Computed values

r2SCAN run on Fe2NiSi6 in Cmmm finished: crystallographic density D_x = 4.96 g cm⁻³, formation energy with respect to competing phases = 99 meV/atom, atomisation energy per atom = 4.87 eV atom⁻¹, DOS(E_F) = 0.17 per eV per atom